DFT results

Li$_4$Pt$_3$Si (R32, rhombohedral), neutral Pt vacancy
functional: r²SCAN
change of the net moment by a vacancy: 0.00 μB

defect chalcopyrite zinc gallium selenide (I$\bar{4}$, tetragonal), neutral Ga vacancy
functional: r²SCAN
change of the net moment by a vacancy: 1 μB